First-principles data

Zr6PdBi2 (P31m), Pb substituting for Bi, 1 in 6
functional: HSE06
remark: doubtful: it includes the strain energy of another functional's geometry
substitution energy: 0.45 eV

Sr2Mn2O5 (Pbam, orthorhombic), substitutional titanium impurity at the manganese site, 1 in every 8 substituted
functional: r2SCAN
remark: not the ground state
unit cell dimension a: 5.535 Å
length of lattice vector b: 10.79 Å
c-axis length: 3.855 Å
mean dopant-site bond length (CN = 5): 1.906 Å
atomic volume change ΔΩ/Ω0: 1.224 %

BaCuAs (P2_13, cubic)
functional: AM05
me*: 0.54 mₑ

Y6AlSb2 (P-62m, hexagonal), (10-10) surface plane, t_film = 21.2 Å
functional: r2SCAN
nearest-neighbor distance averaged over all atoms: 3.098 Å
extent of the slab's atomic coordinates along the surface normal: 19.30 Å
separation of the closest pair of atoms: 3.006 Å

Ti4CoCu3 (I4mm), (100) surface, 8.6 Å film
functional: r2SCAN+rVV10
vacuum work function: 4.33 eV

V7Sn (I4/mmm), Nb substituting for V (8-fold site), 1 in 28
functional: r2SCAN+SOC
DOS within ~0.4 eV of EF: 1.108 states/eV per atom

Nb2AlC MAX phase (P63/mmc), Sb substituting for Nb, 1 in 16
functional: r2SCAN+rVV10
DOS within ~0.4 eV of EF: 0.376 states/eV per atom

C14N2H6SeS (P1)
functional: rVV10
formation energy per atom: 0.01 eV/atom